Calculated properties

Calculations on an interstitial B atom (B_{i}) in tetragonal N5Ta4 [No. 87] (B at its preferred site, with 3 N in its coordination shell) with r²SCAN yield a partial charge on boron from Bader analysis of 2.15 e and a boron atomic volume V from Bader partitioning of 2.2 Å^3.

With ωB97M-V//ωB97X-D3(BJ), we obtain for the gas-phase dissociation NbF5(OMe2)⁺ (in loosely held pieces) → NbF5⁺ + Me2O (remark: not checked against measurements) an energy of dissociation at 0 K of 3.83 eV.

With r2SCAN+rVV10//rev-vdW-DF2, we obtain for (CH3)2NNH2* → N(CH3)2* + NH2* on CH2CHCH2-precovered Rh(111) (3.0 CH2CHCH2/nm²) (cell cross-section 1.01 nm^2) (remark: the same calculation in rev-vdW-DF2 missed its lab check on clean surfaces' barriers; the slab's lower magnetic state isn't used) a forward barrier Ea,fwd, referenced to the adsorbed reactant of 0.54 eV and a transition-state energy relative to that on the clean surface, both referenced to the gas phase of 0.80 eV.

Calculations on one Ar atom in amorphous phase of CaMgSi2O6 (static geometry at the minimum-energy site of one simulation cell, centre 2.65 Å from the closest atom of the guest-free glass, closest contact Ar···Ca = 2.78 Å) with r2SCAN+rVV10 (remark: a learned potential made the glass) yield an ω_harm of the guest (highest mode, fixed host) of 200 1/cm, a harmonic vibrational frequency of the guest's 2nd highest mode with the glass atoms frozen of 170 1/cm and a 3rd highest harmonic vibrational wavenumber of the guest in the rigid glass of 130 1/cm.